{"compound": "Sc2FeAl4Ge2", "space_group": "#139", "method": "DFT-LDA", "density of states within about 0.2 eV of the Fermi energy [states/eV per atom]": 0.449}
{"compound": "NiGe", "space_group": "P4/nmm", "system": "(001) surface, 14.4 Å film", "method": "HSEsol+SOC", "remark": "doubtful", "density of states within about 0.2 eV of the Fermi energy [states/eV per atom]": 0.412}